Calculated properties

bare bixbyite In2O3(111), surface In atom (bonded to 5 O, and to Cl of the adsorbate; 0.9 Å below the adsorbate-free surface's top heavy atom; one of 2 alike) beside reacted TiCl4 (split into Cl3Ti (on In and O) and Cl (on In)), coverage 0.56 per nm² by PBEsol ΔSCF on r2SCAN+rVV10 geometries (remark: its lab check passed, but had no case like this; its calibration, in a metal, may not carry over; other products may be lower) → In 3d5/2 core ionization energy (relative to the vacuum level of the surface with no adsorbate, calibrated using one experimental peak) 449.59 eV